First-principles data

According to DFT-r2SCAN, SnGeSi2 (R32) (non-spin-polarized) has a theoretical density of 4.14 g/cm3 and a cohesive energy (E_coh) of 4.06 eV per atom.

At the DFT-r2SCAN level, MgHfMn2 (P4/mmm) shows a theoretical density of 7.18 g/cm3, a decomposition energy (negative if stable) of 230 meV atom⁻¹, a cohesive energy (E_coh) of 3.55 eV per atom and a total DOS at the Fermi energy of 0.63 per eV per atom.

According to DFT-r2SCAN, NdHfAl2 (Cmcm) has a theoretical density of 6.76 g/cm3, a decomposition energy (negative if stable) of 131 meV atom⁻¹ and a total DOS at the Fermi energy of 0.74 per eV per atom.

According to DFT-r2SCAN, Zr2Cr3Bi (P2_1/m) has a theoretical density of 7.95 g/cm3, a decomposition energy (negative if stable) of 218 meV atom⁻¹, a cohesive energy (E_coh) of 4.01 eV per atom and a total DOS at the Fermi energy of 0.75 per eV per atom.

According to DFT-r2SCAN, SrNbO2 (P4/mmm) has a theoretical density of 6.05 g/cm3, a decomposition energy (negative if stable) of 199 meV atom⁻¹, a cohesive energy (E_coh) of 5.97 eV per atom and a total DOS at the Fermi energy of 0.36 per eV per atom.

According to r²SCAN+rVV10, Ag2SiSe3 (Cmc2_1) (non-spin-polarized) has a theoretical density of 5.51 g/cm3 and a cohesive energy (E_coh) of 3.50 eV per atom.

According to r²SCAN+U, Ni2MnGeO6 (P-1) has a theoretical density of 5.51 g/cm3 and a decomposition energy (negative if stable) of 68 meV atom⁻¹.

Experiment gives AlPO4 (rhombohedral) a density of 2.56 g/cm³ (298 K). At the DFT-r2SCAN level, AlPO4 (I41/amd) shows a theoretical density of 3.82 g/cm3, a decomposition energy (negative if stable) of 235 meV atom⁻¹ and a cohesive energy (E_coh) of 5.68 eV per atom.

According to DFT-r2SCAN, CaFeC2 (Amm2) has a theoretical density of 3.79 g/cm3, a decomposition energy (negative if stable) of 111 meV atom⁻¹ and a cohesive energy (E_coh) of 5.56 eV per atom.

According to DFT-r2SCAN, Ni2VTe2 (P4mm) has a theoretical density of 7.46 g/cm3, a decomposition energy (negative if stable) of 147 meV atom⁻¹, a cohesive energy (E_coh) of 3.90 eV per atom and a total DOS at the Fermi energy of 0.45 per eV per atom.

Measurements on VSi2 (CrSi2 type, P6222) find a density of 4.71 g/cm³ (X-ray density). At the DFT-r2SCAN level, C40 VSi2 (non-spin-polarized) shows a theoretical density of 4.75 g/cm3, a cohesive energy (E_coh) of 5.13 eV per atom and a total DOS at the Fermi energy of 0.628 per eV per atom.

In experiments on Fe3O4 (magnetite, Fd-3m), the density is 5.2 g/cm³ (synthetic). At the r²SCAN+U level, Fe3O4 (C2/m) shows a theoretical density of 5.07 g/cm3 and a decomposition energy (negative if stable) of 9 meV atom⁻¹.